Computed values

Crystal & Symmetry & Functional & Electron density of states mass [m_e] & Effective density of conduction states at 300 K [per cm³] & Distance to the next conduction band [eV] & Hole mass [m_e] & Hole density of states mass [m_e] & Effective density of valence states at 300 K [per cm³] \\
\hline
MgCdSeS & P3m1 & r2SCAN+rVV10 & 0.20 & 2.2e+18 & 1.97 & 1.6 & 2.6 & 1e+20 \\